ZnSnGeO₅ [C2/c] was studied in LAK, where its calculated E_g (direct) equals 2.767 eV.